DFT results

AgAlSe2SiTe2 (space group C2) (C2 ordering, 33% unlike pairs) was studied in HSE, where its calculated E_gap equals 2.10 eV.
HfZr2TiTe8 (space group P2/m) (at 8 GPa) was studied in r²SCAN, where its calculated E_gap equals 0.00 eV.